According to PBEsol, orthorhombic intermetallic Mn3Ni3Sn2 [Amm2] has a longest Ni–neighbour distance in the first coordination sphere of 2.898 Å.
At the r2SCAN level, orthorhombic cobalt nickel silicide (Co3Ni2Si10) [Immm] (biaxial ε∥ = -1%, (001) plane) shows a longest Ni–neighbour distance in the first coordination sphere of 2.355 Å and a perpendicular strain ε⊥ along the (001) normal of 0.753 %.
At the r2SCAN level, orthorhombic ordered NiGe0.25Si0.75 [Amm2] (biaxial ε∥ = +0.75%, (001) plane) shows a longest Ni–neighbour distance in the first coordination sphere of 2.994 Å and a perpendicular strain ε⊥ along the (001) normal of -0.424 %.
At the r2SCAN level, monoclinic PtNi3GeSi3 [Pm] (-1% uniaxial strain parallel to [100]) shows a longest Ni–neighbour distance in the first coordination sphere of 2.865 Å and a mean strain normal to the load axis of 0.321 %.
At the PBEsol level, orthorhombic hafnium nickel silicide (HfNiSi2) [Pmn2_1] shows a longest Ni–neighbour distance in the first coordination sphere of 2.582 Å.
According to PBEsol, orthorhombic manganese nickel fluoride (MnNiF4) [Cmmm] (biaxial ε∥ = +0.75%, (100) plane) has a longest Ni–neighbour distance in the first coordination sphere of 2.036 Å and a perpendicular strain ε⊥ along the (100) normal of -0.443 %.
At the PBEsol level, orthorhombic intermetallic FePdNi2 [Pmm2] shows a longest Ni–neighbour distance in the first coordination sphere of 2.672 Å.
At the PBE level, orthorhombic NiGe [Pnma] (-0.8% biaxial strain in the (010) plane) shows a longest Ni–neighbour distance in the first coordination sphere of 2.821 Å and a perpendicular strain ε⊥ along the (010) normal of 0.925 %.
At the PBE level, orthorhombic intermetallic FePtAuNi [Pmmm] shows a longest Ni–neighbour distance in the first coordination sphere of 2.767 Å.
According to PBEsol, orthorhombic lanthanum nickel oxide (La2NiO4) [Fmmm] (biaxial ε∥ = +1.2%, (110) plane) has a longest Ni–neighbour distance in the first coordination sphere of 1.912 Å and a perpendicular strain ε⊥ along the (110) normal of -1.300 %.
According to PBEsol, orthorhombic intermetallic Ag3Cu2NiSn2 [Pmm2] (biaxial ε∥ = -0.5%, (010) plane) has a longest Ni–neighbour distance in the first coordination sphere of 2.907 Å and a perpendicular strain ε⊥ along the (010) normal of 0.565 %.
According to PBEsol, monoclinic intermetallic Ni3Cu3Sn2 [Pm] (+1.5% uniaxial strain parallel to [001]) has a longest Ni–neighbour distance in the first coordination sphere of 2.851 Å and a mean strain normal to the load axis of -0.502 %.
According to PBEsol, monoclinic NiPdGeSi [Pm] (biaxial ε∥ = +2%, (100) plane) has a longest Ni–neighbour distance in the first coordination sphere of 2.897 Å and a perpendicular strain ε⊥ along the (100) normal of -1.802 %.
According to PBEsol, orthorhombic iron nickel boride (FeNiB) [Fmmm] (biaxial ε∥ = -1%, (100) plane) has a longest Ni–neighbour distance in the first coordination sphere of 2.098 Å and a perpendicular strain ε⊥ along the (100) normal of 1.002 %.
At the PBE level, orthorhombic palladium nickel silicide (PdNiSi2) [Pmn2_1] (biaxial ε∥ = -2%, (100) plane) shows a longest Ni–neighbour distance in the first coordination sphere of 2.802 Å and a perpendicular strain ε⊥ along the (100) normal of 2.700 %.
According to PBE, orthorhombic intermetallic FeCoPtNi [Pmmm] (biaxial ε∥ = +0.75%, (001) plane) has a longest Ni–neighbour distance in the first coordination sphere of 2.616 Å and a perpendicular strain ε⊥ along the (001) normal of -0.722 %.
At the PBE level, monoclinic IrNi7Ge2Si6 [Pm] (biaxial ε∥ = +2%, (001) plane) shows a longest Ni–neighbour distance in the first coordination sphere of 2.906 Å and a perpendicular strain ε⊥ along the (001) normal of -1.971 %.
According to PBEsol, orthorhombic intermetallic MgCo3Ni3Sn6 [Cmm2] (biaxial ε∥ = -1.6%, (001) plane) has a longest Ni–neighbour distance in the first coordination sphere of 2.693 Å and a perpendicular strain ε⊥ along the (001) normal of 0.904 %.
According to PBEsol, orthorhombic nickel cadmium oxide (NiCdO4) [Imma] (at 9 GPa) has a longest Ni–neighbour distance in the first coordination sphere of 1.871 Å and a ΔV/V0 of -18.45 %.
According to PBEsol, orthorhombic intermetallic Fe4Ni3 [Immm] (biaxial ε∥ = -2.4%, (001) plane) has a longest Ni–neighbour distance in the first coordination sphere of 2.601 Å and a perpendicular strain ε⊥ along the (001) normal of 1.715 %.
According to PBEsol, monoclinic intermetallic Ag3CuNi2Sn2 [Pm] (biaxial ε∥ = -1%, (001) plane) has a longest Ni–neighbour distance in the first coordination sphere of 3.045 Å and a perpendicular strain ε⊥ along the (001) normal of 1.337 %.
At the PBEsol level, Pd2NiPtGe4 [Pm] (+3% biaxial strain in the (100) plane) shows a longest Ni–neighbour distance in the first coordination sphere of 2.572 Å and a perpendicular strain ε⊥ along the (100) normal of -3.179 %.
At the PBE level, monoclinic intermetallic Ni3Sn4 [C2/m] (+1% uniaxial strain parallel to [010]) shows a longest Ni–neighbour distance in the first coordination sphere of 2.770 Å and a mean strain normal to the load axis of -0.330 %.
According to PBEsol, monoclinic Pd2Ni6GeSi7 [Pm] (-2.25% uniaxial strain parallel to [010]) has a longest Ni–neighbour distance in the first coordination sphere of 2.876 Å and a mean strain normal to the load axis of 1.055 %.